formula & space group & case & method & VBM depth below vacuum [eV] & experiment \\
\hline
(001)-oriented yttrium orthoniobate surface & P2/c, No. 13 & 10.5 Å slab & DFT (PBEsol) & 7.22 & - \\
(100)-oriented ordered Hf$_{0.5}$Ti$_{0.5}$O$_{2}$ surface & P2$_{1}$, No. 4 & 4.9 Å slab & DFT (PBE) & 7.37 & - \\
(001)-oriented InBeN surface & Cmce, No. 64 & 5.0 Å slab & DFT (PBEsol) & 4.31 & - \\
(11$\bar{2}$0)-oriented Ga$_{2}$NP surface & R3m, No. 160 & 3.6 Å slab & DFT (PBE) & 5.67 & - \\
(100)-oriented ordered In$_{0.5}$Ga$_{0.5}$Sb surface & Pmn2$_{1}$, No. 31 & 6.7 Å slab & DFT (PBEsol) & 4.91 & - \\
GaAlPSb & R3m & (11-20) surface, 8.3 Å film & rSCAN & 5.32 & - \\
CdO & F-43m & (110) surface, 7.2 Å film & DFT (PBE) & 5.68 & - \\
Sb4SeTe5 & P2/m & sheet, 1 layer & r²SCAN+D3(BJ) & 5.02 & - \\
zinc-blende InP & F-43m & (110) surface, 12.6 Å film & DFT (PBE) & 5.19 & ionisation energy 5.69 eV (zincblende, (110) face, 300 K, photoemission) \\
(11$\bar{2}$0)-oriented indium gallium zinc oxide surface & R3m, No. 160 & 8.2 Å slab & DFT-LDA & 6.35 & - \\
Pb4S3Se & R-3m & (10-10) surface, 6.1 Å film & DFT-LDA & 4.82 & - \\
(110)-oriented YScN$_{2}$ surface & P4/mmm, No. 123 & 21.3 Å slab & HSE06 hybrid DFT & 3.77 & - \\